Simulation summary

crystal; symmetry; system; functional; volume per atom [Å³/atom]
Sr3Hg2P4; No. 12; -; r2SCAN; 24.9
TiAlCu3; No. 166; 57% unlike-species pairs, R-3m ordering; SevenNet-0 (machine-learned potential); 13.3